Simulation summary

Within DFT (r2SCAN), a P$_{In}$[0] center (site 4 of 4) in triclinic In$_{4}$Al$_{3}$P$_{4}$As$_{3}$ (space group P1, #1) (28-atom host supercell, chemical potentials taken from the elemental phases) is found to have an E$_{f}$ of 2.67 eV.